compound, symmetry, system, theory, remark, formation energy [eV per atom]
SrTiV2O8, "P-3m1, No. 164", initially P-3m1, DFT-LDA, doubtful: it includes the strain energy of another functional's geometry, -3.0
SrCaSe4, "P4/nbm, No. 125", -, PET-OMAD-S (machine-learned potential), -, -1.4
CdGePBi, "I212121, No. 24", -, PBEsol+D3, doubtful: it includes the strain energy of another functional's geometry, 0.1
ZnSc4As4S, "R3m, No. 160", -, PET-OMAD-S (machine-learned potential), -, -0.8
Al7P2AsSb4, "R3m, No. 160", -, DFT-LDA, doubtful: it includes the strain energy of another functional's geometry, -0.3
Zr3VSe8, "R-3m, No. 166", -, rVV10, -, -1.1
Li2Sn3SiTe6, "C2/m, No. 12", -, HSE06 hybrid DFT, doubtful: it includes the strain energy of another functional's geometry, -0.4
Nb2ReSe4Te2, "P3m1, No. 156", -, MS2, doubtful: it includes the strain energy of another functional's geometry, -0.5
PbB2Te4, "I422, No. 97", -, AM05, -, 0.2
InGa4NAs4, R3m, -, rMS-RPBEl, doubtful: it includes the strain energy of another functional's geometry, -0.2
CsRbCa2Bi2, "P4mm, No. 99", -, HSE06 hybrid DFT, -, -0.8
Sn2Re2STe7, "P3m1, No. 156", -, HSE06 hybrid DFT, doubtful: it includes the strain energy of another functional's geometry, 0.1
Mg2Pb2Zn3S7, "Cm, No. 8", -, DFT (PBEsol), -, -0.8
Tl6OSe2, "P-3m1, No. 164", -, MACE-MPA-0 (machine-learned potential), -, -0.4
FeSnSi2, "Cmcm, No. 63", -, r²SCAN-L, doubtful: it includes the strain energy of another functional's geometry, 0.2
Co2Pt2Ni3, Cm, -, HSE06 hybrid DFT, -, -0.3